Ru at the Σ3 (112)[1-10] symmetric tilt grain boundary (coherent twin) in bcc W, substituting for W, 2.71 solute atoms per nm² by PBEsol + Landauer transport (remark: the same calculation in r2SCAN missed its lab check on pure metals' clean boundaries; the functionals differ widely on the added resistance; may not be converged) -> change in specific resistance relative to the clean grain boundary 0.045 fΩ m², areal resistance 1.01 fΩ m², mean electron reflectance 48.2 %, area-normalized Landauer conductance 0.4773 ×10¹⁵ S/m²
Ti at the Σ19 (331)[1-10] symmetric tilt grain boundary in fcc Cu, substituting for Cu, 3.59 solute atoms per nm² by PBEsol + Landauer transport (remark: the same calculation in r2SCAN missed its lab check on pure metals' clean boundaries; may not be converged) -> change in specific resistance relative to the clean grain boundary 0.28 fΩ m², areal resistance 0.532 fΩ m², mean electron reflectance 38.1 %, area-normalized Landauer conductance 0.7165 ×10¹⁵ S/m²
O at the Σ11 (113)[1-10] symmetric tilt grain boundary in fcc Al, interstitial, 2.52 solute atoms/nm² by r2SCAN + Landauer transport (remark: this method missed its lab check on pure metals' clean boundaries; may not be converged) -> change in specific resistance relative to the clean grain boundary 0.090 fΩ m², areal resistance 0.436 fΩ m², mean electron reflectance 38.6 %, area-normalized Landauer conductance 0.8840 ×10¹⁵ S/m²
Mg substituted for Si at the (131) twin boundary in TiSi2 (C54 structure), 1.37 solute atoms nm⁻², cell setting with a shortest and c longest by r2SCAN + Landauer transport (remark: this method missed its lab check on pure metals' clean boundaries; may not be converged) -> change in specific resistance relative to the clean grain boundary -0.25 fΩ m², areal resistance 1.70 fΩ m², mean electron reflectance 51.4 %, area-normalized Landauer conductance 0.3032 ×10¹⁵ S/m²
W_Si substitutional defect at the Σ9 (221)/[1-10] symmetric tilt GB in fluorite CoSi2, solute coverage 2.36 atoms/nm² by LAK + Landauer transport (remark: the same calculation in r2SCAN missed its lab check on pure metals' clean boundaries; the solute changed the boundary's structure; may not be converged) -> change in specific resistance relative to the clean grain boundary 0.98 fΩ m², areal resistance 3.03 fΩ m², mean electron reflectance 71.0 %, area-normalized Landauer conductance 0.2340 ×10¹⁵ S/m²
Zn at the Σ13 (510)[001] symmetric tilt grain boundary in bcc Mo, substituting for Mo, 3.95 solute atoms per nm² by LAK + Landauer transport (remark: the same calculation in r2SCAN missed its lab check on pure metals' clean boundaries; the solute changed the boundary's structure; may not be converged) -> change in specific resistance relative to the clean grain boundary 0.302 fΩ m², areal resistance 0.927 fΩ m², mean electron reflectance 52.6 %, area-normalized Landauer conductance 0.5668 ×10¹⁵ S/m²
Mo-doped Σ3 (111)[1-10] coherent twin grain boundary of fcc Ir, substitutional at Ir site, 3.12 solute atoms/nm² by PBEsol + spin-orbit coupling + Landauer transport (remark: the same calculation in r2SCAN missed its lab check on pure metals' clean boundaries; may not be converged) -> change in specific resistance relative to the clean grain boundary 0.17 fΩ m², areal resistance 0.307 fΩ m², mean electron reflectance 35.8 %, area-normalized Landauer conductance 1.164 ×10¹⁵ S/m²
Mn at the Σ9 symmetric tilt GB in fcc Rh with boundary plane (114) and tilt axis [1-10], substitutional at Rh site, 0.82 solute atoms/nm² by r2SCAN + Landauer transport (remark: this method missed its lab check on pure metals' clean boundaries; what a magnetic solute adds depends strongly on the functional; may not be converged) -> change in specific resistance relative to the clean grain boundary 0.042 fΩ m², areal resistance 0.451 fΩ m², mean electron reflectance 51.7 %, area-normalized Landauer conductance 1.146 ×10¹⁵ S/m²